DFT results

Formula, Symmetry, expt., Method, Total magnetic moment per atom [μB/atom]
rhombohedral TiBH, "R-3m, No. 166", -, r²SCAN, 0.00
hexagonal KZnSb, "P-6m2, No. 187", -, r2SCAN+rVV10, 0.00
cubic Ba2NiH6, "Fm-3m, No. 225", -, DFT-LDA, 0.00
orthorhombic K2BaHgBi2, "Pmc21, No. 26", -, r2SCAN+rVV10, 0.00
BiPO4, Cm, -, r²SCAN, 0.00
orthorhombic SnWO4, "Pmmn, No. 59", -, r²SCAN, 0.00
tetragonal BaSnBr2F2, "P4mm, No. 99", -, r²SCAN, 0.00
Na2Au3Be, R-3m, -, r²SCAN, 0.00
tetragonal KFeSe2, "I-42d, No. 122", -, r²SCAN, 0.00
cubic RbKSn4, "F-43m, No. 216", -, r²SCAN, 0.00
Ta2MoC3, P63/mmc, -, r²SCAN, 0.00
AlSn2TaO6, P-31c, -, HSE, 0.00
KNaSb2S4, C2, -, r2SCAN+rVV10, 0.00
tetragonal SrMgBiSb, "P4/nmm, No. 129", -, r2SCAN+rVV10, 0.00
tetragonal MgRhH2, "P4/mmm, No. 123", -, r²SCAN, 0.00
Ca3UN4, Cmmm, -, r2SCAN+rVV10, 0.00
NaTaSe2, P63/mmc, -, r²SCAN, 0.00
tetragonal Mg2TiIr5B2, "P4/mbm, No. 127", -, r²SCAN, 0.00
monoclinic Rb2Tl3InCr6O24, "Cm, No. 8", -, r2SCAN+rVV10, 0.00
tetragonal Li8Ca3ZnF16, "P4/nmm, No. 129", -, r²SCAN, 0.00
orthorhombic Cs2Hg3Se4, "Ibam, No. 72", -, r2SCAN+rVV10, 0.00
B2 LuCu, -, -, r²SCAN, 0.00
hexagonal MnAs, -, "saturation moment per atom = 1.7 μB (NiAs type, extrapolated to 0 K, magnetization)", r²SCAN, 1.83
antifluorite Li2O, -, -, r²SCAN, 0.00